Computed values

Q: What does PBE0-D3(BJ)//ωB97X-D3(BJ) give for the gas-phase dissociative ionization e⁻ + W(iPr)Cl5 → W(iPr)Cl4 + Cl⁺ + 2 e⁻ (remark: not checked against measurements)?
A: The thermodynamic energy threshold E_thr at 0 K is 14.93 eV.